- Y6AlGaN2 (Fm-3m), +4.5% shear strain between [110] and [001]: r2SCAN+SOC calculated Eg 0.0 eV
- Fr2Li3Br5 (C2/m): HSE06 calculated Eg 5.3 eV
- Ba3Ta2O8 (R-3m): DD-RSH-CAM calculated Eg 7.7 eV
- Li2TaNbO6 (Amm2), +1% biaxial strain in the (001) plane, other dimensions held: revPBE0+SOC calculated Eg 5.9 eV
- BaSrZnAsSb (Pm): DD-PBE0 calculated Eg 0.9 eV
- MgZn4Te2Se3 (Cm): rev-vdW-DF2 calculated Eg 1.0 eV
- LiHgSeI (R3m): LDA (remark: doubtful: the gap is so narrow that the bands may be crossed or inverted) calculated Eg 0.1 eV
- LiZr3 (Pmmn): HSE06 calculated Eg 0.0 eV
- ordered TaIn0.5Al0.5 (I-4m2), on the lattice of Zr2InAl: HISS+SOC calculated Eg 0.0 eV
- ordered Ge0.5Si0.5O2 (Cmmm): vdW-DF-cx calculated Eg 2.5 eV
- ScTiIr2 (Cmmm), on the lattice of ScHfIr2: HSE06 calculated Eg 0.0 eV
- FeAu3 (Pmmn), on the lattice of TaAu3: HSE06 calculated Eg 0.0 eV
- CdPb5Se3Te3 (P3m1): PBEsol calculated Eg 0.0 eV
- K6O2S (P-31m): HSE06 calculated Eg 2.0 eV
- B1 aluminium nitride: HSE06 calculated Eg 6.1 eV; vs observed: AlN (wurtzite, P63mc): band gap = 6.2 eV (298 K)
- Sn2Si2CGe3 (Amm2), -4.5% uniaxial strain along [001]: HSE06 calculated Eg 0.0 eV